First-principles data

the transition state for the gas-phase ligand-exchange reaction TaI₅ + BCl₃ → TaClI₄ + BCl₂I (singlet path, step 2 of 2) was studied in ωB97X-D3(BJ), where its d(Ta–I) for the bond broken by the reaction equals 2.96 Å, its Mayer bond order of the Ta–I bond broken in the reaction equals 0.54, its d(B–Cl) for the bond broken by the reaction equals 2.45 Å, its Mayer bond order of the B–Cl bond broken in the reaction equals 0.30, its separation of the tantalum and chlorine atoms between which the reaction forms a bond equals 2.40 Å and its Mayer bond order (MBO) of the Ta–Cl bond created during the reaction equals 0.88.